amorphous SiO2 with 4.1 OH/nm², band of the antisymmetric deformation of CH3 bonded to O (6 modes per cell) at the reacting site after the step O-H* + Si(nPr)(OMe)3 → O-Si(OMe)3* + C3H8, cell area 1.5 nm² by r²SCAN+rVV10 (remark: such values missed their lab check in r2SCAN+rVV10; one small patch, and a learned potential made the glass; the product may have lower forms) → intensity-weighted mean harmonic frequency 1489 cm⁻¹, harmonic frequency of the deuterated isotopologue (D replacing H) 1074 cm⁻¹
tetragonal IrO2 (P4_2/mnm, tetragonal), rutile-type structure, shear on (110) along [001], other stresses relaxed by DFT (r2SCAN) (remark: past the first instability in r2SCAN) → lowest vibrational frequency of a small supercell strained 31.5% in shear (rigid translations removed, imaginary shown as negative) 1.58 THz
the reaction SiH3OC(CH3)(CHC(CH3)(O))* → acac* + SiH3* on Ir(100), acac: acetylacetonate by harmonic transition-state theory on rev-vdW-DF2 (remark: this method missed its lab check on barriers; a lower, chelated state may have been missed; the path may rise further; it probably has a faster way to split; only an estimate, as no saddle converged; a reactant or product has no intact minimum; further bonds break past the saddle) → log10 of the forward rate coefficient in s⁻¹ at 200 °C 11.6, log10 of the forward rate coefficient in s⁻¹ at 300 °C 11.7, log10 of the forward rate coefficient in s⁻¹ at 400 °C 11.8
Al(C2H5)3I* + ZrI3* → Al(C2H5)2I* + Zr(C2H5)I3* on the Al-terminated (110) surface of D0₂₃ ZrAl3 by rev-vdW-DF2 (remark: a reactant or product has no intact minimum) → Al-C bond length in the transition state (breaking bond) 2.52 Å, dTS(C-Zr), forming bond 3.43 Å, rigid-slab imaginary frequency at the first-order saddle point, given as a positive number 29 cm⁻¹, net QTAIM charge on the adsorbate in the transition state -1.20 e, zero-point energy correction to the forward activation energy 0.03 eV
Zn2SnO4 (P4122) containing 7.7×10²⁰ cm⁻³ substitutional Ti on Zn sites (3.12% site fraction), charge-neutral periodic doping, site bonded to 6 oxygen atoms, cell fixed to the undoped r2SCAN lattice, no spin-orbit interaction by LAK on r²SCAN geometries (remark: not checked against measurements) → fraction of the conduction band edge state on titanium 0.8 %, conduction band edge spin splitting (minority minus majority) 0.009 eV
H elimination from adsorbed CHOH to adsorbed COH on Si-terminated ZrSi2(021) (lattice axes c < a < b) by r²SCAN+rVV10//rev-vdW-DF2 (remark: not checked against measurements) → energy of reaction with all species adsorbed separately 0.04 eV
TiN(111) slab capped by a complete layer of NH in place of the next N plane, Cl atom (bonded to Al; accepting 2 H bonds from N; one of 3 alike) of intact adsorbed AlCl3, adsorbate coverage of 1.08 per nm² by r²SCAN ΔSCF on r²SCAN+rVV10 geometries (remark: its lab check passed, but had no case like this; an idealized termination; a bond of the surface opens) → BE(Cl 2p3/2) relative to the Fermi edge with single-line experimental calibration 199.19 eV
AlN, aluminum-site palladium, charge +2, spin 1/2, about Cs symmetry, nucleus: Al with 4 N at 1.86 to 1.94 Å, 3.14 Å from the atom with the most spin, mean of 4 alike by PBEsol on HSE06 geometries (remark: the isotropic part lacks core polarization) → a_iso(²⁷Al) -4.07 MHz, ²⁷Al dipolar hyperfine coupling b (A∥ = a_iso + 2b) 0.37 MHz
CH3OH(a) → CH2OH(a) + H(a) on the Ru(0001) surface with a preadsorbed oxygen density of 11.8 atoms/nm², surface cell area 1.02 nm² by harmonic transition-state theory on rev-vdW-DF2 (remark: this method missed its lab check on clean surfaces' barriers; the barrier may be too high, as the path starts above the reactants' lowest state) → log10 of the forward rate coefficient in s⁻¹ at 200 °C 1.1, log10 of the forward rate coefficient in s⁻¹ at 300 °C 3.2, log10 of the forward rate coefficient in s⁻¹ at 400 °C 4.6, log10 of the reverse rate constant in s⁻¹ at 300 °C, per site at unit coverages 8.2, log10 of the reactive sticking coefficient at 300 °C, neglecting site blocking by the layer -7.6
N on O's site with added H near the interface of amorphous Al2O3 on amorphous InGaZnO4, 0.6 Å into the amorphous InGaZnO4 from interface 2 by hybrid DFT (HSE06) (remark: one site in one model; a metastable level; the passivant doesn't stay bonded at the defect; includes a wider rearrangement of the stack; an unsure charge correction; this method missed its lab check) → defect level (+5/+4) above EV of a-InGaZnO4 1.58 eV
hexagonal InN (P63mc) with Si substituting for 6.25% of the In atoms (2.0×10²¹ cm⁻³), neutral dopants arranged periodically, fixed undoped r2SCAN cell, without spin-orbit interaction by TASK on r²SCAN geometries (remark: the same calculation in HSE06 missed its lab check) → EF − EV 2.399 eV, increase in the optical absorption threshold energy 2.087 eV, optical effective mass of electrons m*_opt 0.571 m0, intraband plasma frequency 2.20 eV
monoclinic HfO2 (P21/c), La on Hf's site next to W on Hf's site, in its lowest form at each charge by hybrid DFT (HSE06) (remark: not checked against measurements) → ΔV_rel (q = +1, EF = EV) 9.1 Å^3, relaxation volume (charge state +1, electron reservoir at the CBM) 9.2 Å^3, dΔE_f/dε for (001) in-plane biaxial strain (positive in tension), q = +1, εF = 0 at the VBM -125 meV/%, strain coefficient of the formation energy for uniaxial stress along [100], tension positive, charge state q = +1, EF = VBM -31 meV/%
amorphous InGaZnO_x (In/Ga/Zn molar ratio 2/1/2), Ga atom (bonded to 5 O; 3.99 Å from the defect) at interstitial H (charge +1; as a hydroxyl; nearest metals Zn at 2.4 Å, Zn at 2.4 Å, In at 2.5 Å, In at 2.6 Å and Ga at 2.7 Å) by HSE06 on r²SCAN geometries (remark: such values missed their lab check; a learned potential made the glass; the sign means little, as η is near 1) → NQCC C_Q for Ga-71 -23.0 MHz
GaN, gallium-site iridium, ground-state structure at each charge state q by DFT (r2SCAN) (remark: not checked against measurements) → trap level Et − Ev (+1/0) 1.50 eV, pressure derivative of the (+1/0) level position above the valence-band maximum 3 meV/GPa, rate of change with pressure of EC − ET for the (+1/0) level 32 meV/GPa
m-ZrO2, complex formed by zirconium-site yttrium and oxygen-site carbon, charge +2, at a 3-fold site of O, C1 symmetry, local vibrational mode: the highest of 2, mainly a stretch of O-C by PBEsol at r²SCAN's lattice (remark: its lab check passed, but had no case like this) → harmonic wavenumber ν̃ 1075 cm⁻¹
gaseous AlPhCl2, name: dichloro(phenyl)aluminium by G0W0@ωB97X-D3(BJ)//ωB97X-D3(BJ) (remark: not checked against measurements) → ionization energy of occupied level 8, counted from the highest, degenerate levels grouped 12.9 eV, ionization energy of occupied level 9, counted from the highest, degenerate levels grouped 13.4 eV, ionization energy of occupied level 10, counted from the highest, degenerate levels grouped 13.9 eV, ionization energy of occupied level 11, counted from the highest, degenerate levels grouped 14.7 eV, ionization energy of occupied level 12, counted from the highest, degenerate levels grouped 15.1 eV, ionization energy of occupied level 13, counted from the highest, degenerate levels grouped 15.2 eV